* reaction Si2H6* → SiH3SiH2* + H* on Si-terminated CoSi2(111) precovered with 2.7 Me-amd per nm², 1.49 nm² cell, Me-amd: N,N'-dimethylacetamidinate: harmonic transition-state theory on r2SCAN+rVV10//rev-vdW-DF2 (remark: the same calculation in rev-vdW-DF2 missed its lab check on clean surfaces' barriers; the layer rearranges into a lower form than its reference; the layer rearranges into a higher form than its reference, and a lower one may exist; the layer has a lower arrangement that the search missed) log10 of the reverse rate constant in s⁻¹ at 300 °C, per site at unit coverages 2.2
* m-hafnium oxide, W_Hf-V_O complex, charge +2, spin 1, on the O site with 3 Hf at a mean 2.08 Å, about C1 symmetry, nucleus: O with 1 W at 2.00 Å and 2 Hf at 2.12 to 2.14 Å, 2.0 Å from the atom with the most spin: r2SCAN on HSE06 geometries (remark: in a test radical the isotropic part was over 25% off the all-electron value) ¹⁷O isotropic hyperfine coupling constant -4.62 MHz, anisotropic ¹⁷O hyperfine coupling constant b (A∥ = a + 2b) -3.53 MHz
* adsorbed CHCCHCC on CoAl(110) (mixed Al/Co termination, O precoverage 4.4 nm⁻²), 0.91 nm² cell: rev-vdW-DF2 (remark: the layer rearranges into a lower form than its reference) adsorbate net charge from Bader charge analysis -2.08 e, ΔWF on adsorption -0.42 eV, highest adsorbate normal-mode frequency (harmonic approximation) 3042 cm⁻¹
* the reaction CH2OH* → CHOH* + H* on Si-terminated ZrSi2(021) (axes c < a < b): rev-vdW-DF2 (remark: this method missed its lab check) activation barrier relative to the adsorbed reactant 1.17 eV
* hydroxylated (-111) surface of monoclinic ZrO2 with 4.5 bridging OH groups per nm², surface Zr atom (bonded to 7 O and H; 1.2 Å below the adsorbate-free surface's top heavy atom) beside intact adsorbed SiH2(NHtBu)2, coverage 0.75 per nm²: PBEsol ΔSCF on r2SCAN+rVV10 geometries (remark: its lab check passed, but had no case like this; its calibration, in a metal, may not carry over; a bond of the surface opens; less sure for a transition metal in a compound) EB(Zr 3d5/2) (adsorbate-free surface E_vac = 0, calibrated to one experimental line) 186.08 eV
* amorphous 2:1:3 indium-gallium-zinc oxide, In atom (bonded to 6 O; 2.91 Å from the defect) at interstitial H (charge +1; as a hydroxyl; nearest metals Ga at 2.2 Å, Zn at 2.4 Å, Zn at 2.6 Å, Ga at 2.9 Å and In at 2.9 Å): r2SCAN (remark: such values missed their lab check, which had only other elements; a learned potential made the glass) ¹¹⁵In quadrupole coupling C_Q (eQV_zz/h) 153 MHz, EFG asymmetry parameter η 0.59
* 4H-SiC in P63mc, B on C's site next to Cl on C's site, in its lowest form at each charge: HSE06 (remark: not checked against measurements) formation energy relative to the unstrained crystal at -1.5% hydrostatic volume strain, defect charge 0 361 meV, formation energy relative to the unstrained crystal at +1.5% hydrostatic volume strain, defect charge 0 -357 meV, ΔE_form (-2% biaxial strain, (001) plane, q = 0) 906 meV, ΔE_form (+2% biaxial strain, (001) plane, q = 0) -958 meV, ΔE_form (-1% strain, uniaxial stress ∥ [100], q = 0, most stable orientation) 151 meV, ΔE_form (+1% strain, uniaxial stress ∥ [100], q = 0, most stable orientation) -207 meV
* interstitial O near the interface of Al2O3 on As-terminated In0.5Ga0.5As(001), 0.4 Å into the In0.5Ga0.5As from interface 1, the upper As-terminated (001) face of In0.5Ga0.5As against Al2O3, bonded to 3 Al at charge 0, bonded to 3 Al at charge -2: TASK (remark: one site in one model; the defect moves or rebonds away from this site; its depth differs with its charge; the same calculation in HSE06 missed its lab check) defect effective U parameter centered on charge state -1 1.73 eV
* amorphous silicon oxycarbide with 9% C and no H (modelled as Si42C10O64), reaction Si-C + CH3OH → Si-OCH3 + H-C of one molecule with one Si-C bond, at one 1.95 Å bond picked as typical, with the attacked Si bonded to 2 O and 2 C, and the leaving C to 4 Si at angles of 96°, 103° and 127° to the bond, with the molecule beside it, before it reacts: r2SCAN+rVV10 (remark: the glass is a bond-switching model) d(Si–C) between the attacked and leaving atoms 1.95 angstrom, Si–O distance (attacked atom to the molecule's O) 5.31 angstrom, r(O_mol···H_transferred) 0.97 angstrom, distance between the leaving-group carbon and the transferring hydrogen 6.15 angstrom
* LaCl3(10-10), reaction La(NMe3)* + 3 Cl* → La vacancy + LaCl3(NMe3)(g) at a top La atom (originally bonded to 8 Cl), 1.96 nm² cell: ωB97M-V//r2SCAN+rVV10 (remark: not checked against measurements) etch product desorption energy 5.02 eV
* AlTiN2 in I41/amd, tetragonal, one S atom captured by the Ti monovacancy: r2SCAN+rVV10 on rescaled r2SCAN geometries (remark: not checked against measurements; the small cell strains the interstitial, raising its energy; the lone vacancy reconstructs, with one Al atom moved from its own site to a site of Ti) log₁₀(N_vac/N_host) for a trapped S fraction of 0.5 at T = 100 °C -20.1, log₁₀(N_vac/N_host) for a trapped S fraction of 0.5 at T = 400 °C -11.1, log₁₀(N_vac/N_host) for a trapped S fraction of 0.5 at T = 800 °C -6.9
* zinc-blende GaP in F-43m, As on Ga's site, net spin 0 μB at charge 0 and 1 μB at charge -1: r2SCAN (remark: such values missed their lab check) relaxation energy in charge state 0, from the equilibrium geometry of charge state -1 0.60 eV, Huang-Rhys parameter for charge state 0, from the relaxed geometry of charge state -1 35, effective phonon energy ħΩ in charge state 0, along the 0/-1 configuration coordinate 17 meV, effective phonon energy ħΩ in charge state -1, along the 0/-1 configuration coordinate 9 meV
* SiH3SiH2 adsorbed on Si-terminated tetragonal WSi2(112) precovered with 4.0 N(CH3)2 per nm², 1.24 nm² cell: rev-vdW-DF2 (remark: this method missed its lab check on clean surfaces) energy of formation from SiH4(g) and H2(g) -0.45 eV, change in E_ads with respect to the pristine surface (positive = less strongly bound) 0.51 eV
* β-Si3N4(0001) surface with 6.0 NH2 and 6.0 NH groups per nm², N atom (in a molecule with no bond to the surface; bonded to C and W; one of 2 alike) of intact adsorbed W(NtBu)2(NMe2)2, coverage 0.67 per nm²: HSE06 ΔSCF on r2SCAN+rVV10 geometries (remark: its lab check passed, but had no case like this) EB(N 1s) (adsorbate-free surface E_vac = 0, calibrated to one experimental line) 401.41 eV, ΔBE(N 1s) vs. the substrate peak 0.97 eV
* antipolar orthorhombic (Pbca) ZrO2 with Mg on 3.12% of the cation sites and W on 3.12% of the cation sites, stress-free, one quasi-random Zr30MgWO64 cell: r2SCAN (remark: not checked against measurements) shortest axis of the pseudocubic unit cell 5.036 angstrom, bpc (apc ≤ bpc ≤ cpc) 5.091 angstrom, longest pseudocubic axis 5.257 angstrom
* amorphous 1:4:1 indium-gallium-zinc oxide, Ga atom (bonded to 4 O at 1.81 to 1.91 Å), defect-free, quenched sample 5: LAK on r2SCAN geometries (remark: such values missed their lab check; a learned potential made the glass) ⁷¹Ga NMR quadrupolar coupling parameter C_Q 19.0 MHz
* reactant complex (RC) for Sc(N(CH3)2)3 + O → Sc(CH3NCH2)(N(CH3)2)2 + OH, a gas-phase abstraction, triplet: r2SCAN-D4//ωB97X-D3(BJ) (remark: not checked against measurements) ΔH_298 with respect to the isolated reactants -281.6 kJ/mol
* (111)-oriented polar orthorhombic Hf0.5Zr0.5O2 (space group Pca2_1) between short-circuited (0001)-oriented ruthenium electrodes, 6 cation planes thick, ordered alloy, hcp Ru strained to fit the film, abrupt single-domain model, polarization counted from cubic fluorite, with Hf in place of all the outermost cations at its top interface, polarized away from the top interface: PBEsol with a finer k-mesh on r2SCAN+rVV10 geometries (remark: the same calculation in HSE06 missed its lab check) n-type SBH (polarization away from the interface) 1.49 eV, electron barrier Φe at the interface with positive bound polarization charge 1.75 eV, p-type Schottky barrier with polarisation pointing away from the interface 2.53 eV, hole SBH at the interface on the head side of the polarization vector 2.27 eV
* bare θ-TaN(0001), ending in Ta, surface Ta atom (bonded to H and 3 N; level with the adsorbate-free surface's top heavy atom; one of 2 alike) beside reacted SiMe3(NMe2) (split into C4H12NSi (on Ta), CH2 (on Ta) and H (on Ta)), coverage 1.12 per nm²: r2SCAN ΔSCF on r2SCAN+rVV10 geometries (remark: its lab check passed, but had no case like this; the surface is metastable, as it has a lower form; other products may be lower) ΔBE(Ta 4f7/2) vs. the substrate peak -0.89 eV, initial-state component of the Ta 4f7/2 binding energy shift with respect to the substrate line -0.44 eV, Ta 4f7/2 core-level shift from the substrate line (final-state part only) -0.45 eV
* boron nitride in F-43m, cubic, Ni_B, charge +1, spin 1, about Cs symmetry, nucleus: Ni with 4 N at 1.77 Å, part of the defect and with the most spin: HSE06 (remark: not checked against measurements) eQV_zz/h for ⁶¹Ni 50.7 MHz, EFG asymmetry parameter η 0.15
* RuO4/Ge(100)-(2×1)-Cl (one Cl bonded to each dimer atom), coverage 0.78 per nm², reacted: 2 of its O on 1 Ge, 1 of its O on 2 Ge, inserted into a surface bond, and in the surface 2 Ge-Ge bonds opened: rev-vdW-DF2//r2SCAN+rVV10 (remark: not checked against measurements; other products may be lower) reactive adsorption energy from the gas (negative if exothermic) -1.47 eV
* association complex formed by HfH2Cl2 and AlH3 in the gas phase before they exchange ligands to yield HfH3Cl and AlH2Cl, singlet: PW6B95-D3(BJ)//ωB97X-D3(BJ) (remark: not checked against measurements) ΔH_298 with respect to the isolated reactants -179.1 kJ/mol
* interstitial nitrogen just below the aluminum-terminated (001) surface of θ-phase CuAl2, the most weakly bound atom of an adsorbed layer of 9.6 N atoms/nm² (7 per cell), with the others left on the surface, most stable site 2.15 to 5 Å deep: rev-vdW-DF2 (remark: the layer reconstructs the surface, and other reconstructions may be lower; a whole plane shifted sideways, so it may depend on the slab's size; metastable, as a structure with another adatom moved lies lower) largest atomic displacement in the host lattice caused by all the cell's nitrogen atoms together 1.40 angstrom, host deformation energy E_def (per cell, all N atoms combined) 3.36 eV
* fully dehydroxylated α-quartz SiO2(0001) (siloxane-terminated), band of the antisymmetric C-H stretch of CH3 bonded to N (the lower in wavenumber of 2 such; 2 modes per cell) at the reacting site after the step SiMe3(NMe2) → SiMe3* + NMe2*, 1.4 nm² cell: r2SCAN+rVV10 (remark: such values missed their lab check in r2SCAN+rVV10; the product may have lower forms) ν̃_harm of the band's lowest-wavenumber component 3024 cm⁻¹, position of the band's highest-lying mode in the harmonic approximation 3031 cm⁻¹